Fe5Zn3 [Pmm2] / r2SCAN / volume 12.5 Å³ per atom
C16H13NO3S [P-1] / r2SCAN+rVV10 / volume 9.7 Å³ per atom